r²SCAN+U run on Li2UCl6 (P-31m) finished: DOS effective mass md* of the conduction band = 17 m0, effective DOS Nc (T = 300 K) = 1.8e+21 cm^-3, E(next same-spin CB) − E(lowest CB) = 0.00 eV, energy separation to the opposite-spin conduction band minimum = 0.95 eV, hole eff. mass = 7.0 m0, density-of-states mass md* for holes = 5.7 m0
r²SCAN+rVV10 run on V2S (P4/nmm) (remark: metallic, and in good metals electrons carry most of the heat) finished: K/G = 1.29, longitudinal speed of sound = 5.61 km s⁻¹, sound velocity vT (shear mode) = 3.46 km s⁻¹, mean acoustic wave velocity = 3.82 km s⁻¹, Debye temperature (ΘD) = 469 K, minimum lattice thermal conductivity = 1.2 W/(m K)
r²SCAN+rVV10 run on Cs3SmEr2Se6 (C2/m) finished: average volume per atom = 31.9 Å^3/atom
r2SCAN run on Ti3RhN (Pm-3m) finished: Drude plasma energy ħΩ_p = 4.32 eV, √⟨v_F²⟩ = 3.85 ×10⁵ m/s, ρ·λ = 10.8 ×10⁻¹⁶ Ω m²
r2SCAN run on Ba7Ag(BO3)6 (P-1) finished: net magnetization = 0.03 μB/atom
r2SCAN run on AcNbON2 (P4mm) finished: effective mass of electrons in the (001) plane = 0.13 m0, electron effective mass along the c axis = 5.8 m0
r²SCAN+rVV10 run on (O2)Bi2F7 (C2/m) finished: dNN(O–O) = 1.18 angstrom, minimum bismuth–fluorine bond distance d_min = 2.23 angstrom
r2SCAN run on SrZnAl (Pnma) finished: width of the energy range where the principal components of Re ε differ in sign = 0.00 eV, average imaginary part of the interband relative permittivity (800–2500 nm) = 26
r²SCAN+U run on Cu4PtO5 (P2/m) finished: Cu 3d orbital occupancy per atom = 9.3, occupied Cu 3d band centre relative to EF = -5.01 eV, Pt 5d orbital occupancy per atom = 8.2, occupied Pt 5d band centre relative to EF = -3.59 eV, O 2p orbital occupancy per atom = 5.1, occupied O 2p band centre relative to EF = -5.39 eV
r2SCAN run on Rh2Al (Pnma) finished: heat of formation = -0.71 eV/atom
r2SCAN run on ScNi8P2 (C2/m) finished: average volume per atom = 11.6 Å^3/atom
r2SCAN run on Sc6Ga2O (Fm-3m) finished: calculated bandgap energy = 0.00 eV
r²SCAN+U+rVV10 run on KLiFeBr4 (I-4) finished: net magnetization = 0.00 μB/atom
r2SCAN run on Mg3Rh3Ga2B (P-62m) finished: Rh 4d orbital occupancy per atom = 8.5, occupied Rh 4d band centre relative to EF = -2.74 eV, Ga 4s orbital occupancy per atom = 1.4, occupied Ga 4s band centre relative to EF = -6.94 eV, Ga 4p orbital occupancy per atom = 2.8, occupied Ga 4p band centre relative to EF = -3.23 eV
r²SCAN+rVV10 run on FeSe2F2 (Cmmm) finished: average QTAIM charge of Fe = 1.61 e, average QTAIM charge of Se = -0.05 e, average QTAIM charge of F = -0.76 e
r2SCAN run on In2Ga3 (Fdd2) finished: 5s-projected local density of states at the Fermi level per eV per indium atom = 0.11, 5p-projected local density of states at the Fermi level per eV per indium atom = 0.25, 4s-projected local density of states at the Fermi level per eV per gallium atom = 0.089, 4p-projected local density of states at the Fermi level per eV per gallium atom = 0.28